formula & space group & case & method & remark & result \\
\hline
Ba2AuIn3 & Cm & at 8 GPa & PET-OMat-S (machine-learned potential) & - & lowest Γ-point phonon frequency excluding acoustic modes (imaginary reported as negative) 56.15 cm⁻¹ \\
hexagonal ordered In$_{0.25}$Al$_{0.75}$Te & P6$_3$mc, No. 186 & - & rVV10 & - & lowest Γ-point phonon frequency excluding acoustic modes (imaginary reported as negative) 11.40 cm⁻¹ \\
tetragonal V$_2$Ru$_3$Zn & P4/mmm, No. 123 & [001] axis strained uniaxially by -1.6% & DFT (r2SCAN) & - & lowest Γ-point phonon frequency excluding acoustic modes (imaginary reported as negative) 121.0 cm⁻¹ \\
GaAlB2N4 & R3m & - & PET-MAD-S 1.6 (machine-learned potential) & - & lowest Γ-point phonon frequency excluding acoustic modes (imaginary reported as negative) 133.1 cm⁻¹ \\
cubic ScPdP & F$\bar{4}$3m, No. 216 & - & SevenNet-l3i5+D3(BJ) (machine-learned potential) & - & lowest Γ-point phonon frequency excluding acoustic modes (imaginary reported as negative) 179.4 cm⁻¹ \\
rhombohedral ordered Hg$_{0.4}$Cd$_{0.6}$S$_{0.8}$Se$_{0.2}$ & R3m, No. 160 & +1% (0001) biaxial strain & Stillinger-Weber (force field) & - & lowest Γ-point phonon frequency excluding acoustic modes (imaginary reported as negative) 38.50 cm⁻¹ \\
Ba3Mg2Cu2P4 & P-3m1 & - & PET-MAD-S 1.6 (machine-learned potential) & - & lowest Γ-point phonon frequency excluding acoustic modes (imaginary reported as negative) 53.19 cm⁻¹ \\
TaCu2 & P63/mmc & - & PET-OMat-S (machine-learned potential) & - & lowest Γ-point phonon frequency excluding acoustic modes (imaginary reported as negative) -67.33 cm⁻¹ \\
trigonal ordered Nb$_{0.5}$Ta$_{0.5}$S$_{1.5}$Se$_{0.5}$ & P3m1, No. 156 & - & rVV10 & - & lowest Γ-point phonon frequency excluding acoustic modes (imaginary reported as negative) 27.70 cm⁻¹ \\
monoclinic Ca$_4$AgAs & P2/m, No. 10 & - & r2SCAN+D3(BJ) & - & lowest Γ-point phonon frequency excluding acoustic modes (imaginary reported as negative) 40.97 cm⁻¹ \\
Ba2CuNiGe6 & Amm2 & at 8 GPa & DFT-PBEsol & - & lowest Γ-point phonon frequency excluding acoustic modes (imaginary reported as negative) 87.89 cm⁻¹ \\
tetragonal Ca$_2$MoInN & P4/mmm, No. 123 & - & DFT-PBEsol & - & lowest Γ-point phonon frequency excluding acoustic modes (imaginary reported as negative) 38.16 cm⁻¹ \\
Ag2ZnGeTe4 & I-4 & - & DFT (r2SCAN) & - & lowest Γ-point phonon frequency excluding acoustic modes (imaginary reported as negative) 27.63 cm⁻¹; lattice thermal conductivity at room temperature, averaged over x, y and z 1.528 W m-1 K-1; phonon thermal conductivity perpendicular to the c-axis at room temperature 1.514 W m-1 K-1; average κ$_L$ at room temperature (isotopically pure) 1.536 W m-1 K-1 \\
monoclinic Li$_5$VO$_5$ & C2/m, No. 12 & - & CAM-B3LYP & - & lowest Γ-point phonon frequency excluding acoustic modes (imaginary reported as negative) -489.1 cm⁻¹ \\
rhombohedral ordered Mg$_{0.75}$Cd$_{0.25}$Se$_{0.5}$Te$_{0.5}$ & R3m, No. 160 & - & DFT-PBEsol & - & lowest Γ-point phonon frequency excluding acoustic modes (imaginary reported as negative) 28.06 cm⁻¹ \\
tetragonal LaIrP & I4$_1$md, No. 109 & - & hybrid DFT (HSE06) & - & lowest Γ-point phonon frequency excluding acoustic modes (imaginary reported as negative) 86.16 cm⁻¹ \\
hexagonal Zr$_3$Pb & P6$_3$/mmc, No. 194 & - & PET-OMAD-S (machine-learned potential) & - & lowest Γ-point phonon frequency excluding acoustic modes (imaginary reported as negative) 53.24 cm⁻¹ \\
orthorhombic Sr$_2$CdAsSb & Cmc2$_1$, No. 36 & (010) biaxial strain, ε$_∥$ = +1.5%, ε$_⊥$ = 0 & DFT-PBEsol & - & lowest Γ-point phonon frequency excluding acoustic modes (imaginary reported as negative) 49.34 cm⁻¹ \\
double perovskite Ba$_2$ScNbO$_6$ & - & - & DFT (r2SCAN) & - & lowest Γ-point phonon frequency excluding acoustic modes (imaginary reported as negative) 109.6 cm⁻¹; ⟨ε$_∞$⟩ 4.757; n$_∞$ (orientational average) 2.181; signed birefringence (n$_ε$ − n$_ω$) 0.000 \\
NiPtPd8Bi2 & C2/m & at 4.5 GPa & DFT-PBEsol & - & lowest Γ-point phonon frequency excluding acoustic modes (imaginary reported as negative) 75.81 cm⁻¹ \\
orthorhombic ordered In$_{0.25}$Al$_{0.75}$As$_{0.25}$Sb$_{0.75}$ & Amm2, No. 38 & - & DFT (r2SCAN) & - & lowest Γ-point phonon frequency excluding acoustic modes (imaginary reported as negative) 48.01 cm⁻¹; lattice thermal conductivity at room temperature, averaged over x, y and z 23.28 W m-1 K-1; average κ$_L$ at room temperature (isotopically pure) 23.60 W m-1 K-1 \\
perovskite Ti$_3$AlC & - & -1.2% (001) biaxial strain & HSE03 & - & lowest Γ-point phonon frequency excluding acoustic modes (imaginary reported as negative) 220.8 cm⁻¹ \\
Ca3GaO & Pm-3m & +1.6% biaxial strain in the (001) plane, other dimensions held & hybrid DFT (HSE06) & doubtful & lowest Γ-point phonon frequency excluding acoustic modes (imaginary reported as negative) 103.7 cm⁻¹ \\
tetragonal SrMg$_2$InSn & I4mm, No. 107 & shear strain of +3.6% between the [110] and [001] directions & DFT-PBEsol & - & lowest Γ-point phonon frequency excluding acoustic modes (imaginary reported as negative) 69.39 cm⁻¹ \\